At the r2SCAN ΔSCF on HSE06 geometries level, a Ge atom (bonded to 1 Si at 2.40 Å and 2 Ge at 2.44 to 2.58 Å; 2.1 Å from the defect's centre; 6.3 Å into the Si0.5Ge0.5 from the interface) at a Si vacancy (charge 0; 4.9 Å into the Si0.5Ge0.5 from the interface) in a stack of coherent epitaxial Si0.5Ge0.5 film on Si(001) (remark: atoms' shifts narrowly missed their lab check; one small model of the interface) shows a Ge 2p core-level shift relative to the mean binding energy inside defect-free Si0.5Ge0.5 of -0.18 eV.